DFT results

| Crystal | Symmetry | Case | Functional | Remark | Result | measured |
|---|---|---|---|---|---|---|
| H4PF | P6_3mc, #186 | - | HSE06@PBE | - | calculated band gap 6.26 eV | - |
| spinel magnesium gallate | - | - | SevenNet-0 (machine-learned potential) | - | volume 10.8 Å³ per atom | - |
| LaCsSi4 | C222_1, #20 | - | RPBE+D3+SOC | - | density of states within about 0.4 eV of the Fermi level 0.301 states/eV per atom | - |
| InAuSeTe | R3m, #160 | - | PBEsol+D3(BJ) | doubtful | density of states within about 0.2 eV of the Fermi level 0.234 states/eV per atom; mean Fermi velocity 4.303 10⁵ m/s | - |
| Co2Fe | - | thin film exposing the (001) face, ~8 Å thick ({0001} of the parent hexagonal lattice), outermost Fe replaced by Ru | PBEsol | - | mean distance to the nearest neighbour 2.397 Å; height between the outermost atoms 6.202 Å; distance from a replaced site to the nearest atom of the rest of the film 2.503 Å | - |
| ordered In0.5Ga0.5S0.5Se0.5 | - | ultrathin sheet | vdW-DF-C09 | doubtful | electron affinity 3.93 eV | - |
| NiCoGeSi | P4mm, #99 | (110) surface plane, 8.9 Å thin film | LDA | - | surface energy 1.33 J/m² | - |
| AlAsN2O | Cc, #9 | - | r2SCAN+D3(BJ)-ATM | - | calculated widest gap near the Fermi level 3.780 eV; calculated gap between filled and empty levels 3.780 eV | - |
| Na3Li3Cl4Br2 | C2/m | - | WC | - | calculated band gap 4.79 eV | - |
| MgZnO2 | R3m | (11-20) surface, 9.7 Å film | PBEsol | - | surface energy 1.24 J/m² | - |
| MgZnSe2 | P3m1 | (11-20) surface, 6.2 Å film | HSE06@PBE | - | calculated band gap 3.36 eV | - |
| indium antimonide | - | thin film exposing the (110) face, t ≈ 11 Å, outermost Sb atoms replaced with Bi | r²SCAN | - | ionization energy 4.31 eV | - |
| GaTi2 | P6_3/mmc, #194 | Sn_Ga defect, substitution level 1/12 | LDA | - | density of states within about 0.4 eV of the Fermi level 1.087 states/eV per atom | - |
| omega-titanium | - | (11-20) surface plane, 6.8 Å thin film | MACE-MPA-0 (machine-learned potential) | - | surface energy 1.87 J/m² | Ti (P63/mmc): mean surface energy = 1.7 J/m² |
| HgPt3 | Pm-3m, #221 | (111) surface plane, 6.9 Å thin film | WC | doubtful: it includes the strain energy of another functional's geometry | surface energy 1.32 J/m² | - |
| Ga2Se2Te | R-3m, #166 | ultrathin sheet, 1L | optB88-vdW | - | calculated band gap 0.00 eV | - |